First-principles data

| formula | system | theory | remark | result |
|---|---|---|---|---|
| vacancy-compensated Zn-doped Hf0.5Zr0.5O2 (monoclinic, P21/c) with 9.38% Zn on cation sites and 4.69% vacancies on O sites | relaxed lattice parameters and positions (zero stress), one Zr15Hf14Zn3O61 SQS, no configurational averaging | DFT-PBEsol | not checked against measurements | direction-averaged optical permittivity 4.99 |
| self-trapped holes (a peroxide at charge +2) in amorphous In-Zn oxide (In:Zn = 1:2) | on atoms within a few Å of an O site at the top of the valence band, originally bonded to Zn at 1.99 Å, In at 2.12 Å, In at 2.41 Å, Zn at 2.49 Å, Fermi level at the conduction band minimum, against the perfect film | DFT-r2SCAN | a learned potential made the glass; not checked against measurements, and a related check on crystals missed; a single hole may be bound too weakly; one site in one model; includes a lasting rearrangement of the glass; a lower form of another sort isn't counted; the holes would rather be in the valence band | E_f (q = +1) 1.38 eV |